Calculated properties

[HSE06 on r2SCAN geometries] reduced-density amorphous InGaZnO4 (ρ = 5.53 g cm⁻³), In atom (bonded to 5 O; 2.54 Å from the defect) at interstitial H (charge +1; as a hydroxyl; nearest metals In at 2.5 Å, Zn at 2.6 Å, Zn at 2.8 Å, Ga at 2.9 Å and Zn at 3.2 Å) (remark: such values missed their lab check, which had only other elements; a learned potential made the glass): ¹¹⁵In NQCC (C_Q) = -190 MHz